Computed values

Task: estimate the LDA result for ScCu4Al in F-43m.
Answer: elastic shear modulus 70 GPa and tensile modulus 181 GPa

Q: What does r2SCAN+rVV10 give for La3GaN in Pm-3m?
A: The elastic shear modulus is 46 GPa and the tensile modulus is 113 GPa.

Task: estimate the r2SCAN+rVV10 result for SnSbSe2I in P321.
Answer: magnetic moment 0.00 μB/atom

Task: estimate the HSE06 result for AlVO4 (aluminum orthovanadate) in C2/m.
Answer: calculated smallest direct gap 3.92 eV

Q: What does r2SCAN give for Fe2Au in I4/mmm (remark: the magnetic order is undecided)?
A: The magnetic moment is 0.00 μB/atom.

Task: estimate the rev-vdW-DF2 result for Hg3Zr2Ti3Br10 in Cm.
Answer: mass density 5.53 g/cm3 and E_compound − E_competing phases 62 meV atom⁻¹

Task: estimate the r2SCAN result for a (100) slab of Pa3Ge in I-42m.
Answer: surface energy γ 1.56 J m⁻²

Q: What does r2SCAN give for Ba2Ag2O5 in P42/m?
A: The volume per atom is 17.1 Å^3/atom.